DFT results

compound & space group & functional & result \\
\hline
Au3MgZn2 & P-3m1 & DFT-PBEsol & density of states within about 0.4 eV of the Fermi level 0.236 states/eV per atom; shear modulus (Hill average) 31.58 GPa; Young's modulus (Hill average) 86.94 GPa; highest zone-centre vibration of the computed cell 271.9 cm⁻¹; Drude plasma energy (mean over directions) 8.027 eV; Drude plasma energy (in the basal plane) 8.431 eV \\
SrCuNiAs2 & F222 & revTPSS & density of states within about 0.4 eV of the Fermi level 0.462 states/eV per atom \\